Calculated properties

At the r2SCAN level, WC (space group #187) (WC prototype, uniaxial deformation normal to the (11-20) plane, zero transverse strain) shows a length of the most stretched W–C bond at 33% tensile strain of 2.565 angstrom and a length of the most stretched W–C bond at 36% tensile strain of 2.605 angstrom.